Computed values

r2SCAN meta-GGA run on Mg₄CaZnCl₁₂, 2D sheet finished: enthalpy of formation = -2.08 eV/atom
HSE06@PBE run on K₃P (0001) surface in P6₃/mmc, thickness t = 10.1 Å finished: ionisation energy = 2.54 eV
r2SCAN meta-GGA run on LiFe₆Ge₄ in R-3m (remark: not the ground state) finished: net spin moment = 1.22 Bohr magnetons per atom
r2SCAN meta-GGA run on LiPd₂Cu (110) surface in Fm-3m, thickness t = 8.5 Å (remark: doubtful: it includes the strain energy of another functional's geometry) finished: surface formation energy = 1.33 J m-2